First-principles data

According to DFT-r2SCAN, Ba3YB3O9 (R-3, rhombohedral) has an energy above the convex hull of 6 meV atom⁻¹, an atomization energy per atom of 6.56 eV per atom and a density of 4.88 g/cc.